When the C_i–O_i pair in Si (charge +1, spin 1/2, about Cs symmetry, nucleus: Si with 4 Si at 2.33 to 2.36 Å, 3.16 Å from the atom with the most spin, mean of 2 alike) is calculated with HSE06 (remark: sensitive to the k-mesh), the Voronoi spin population of the atom is 0.038 electrons, the s-orbital spin population in the atom's PAW sphere is 0.004 electrons, the p-orbital spin population in the atom's PAW sphere is 0.015 electrons and the d-orbital spin population in the atom's PAW sphere is 0.001 electrons.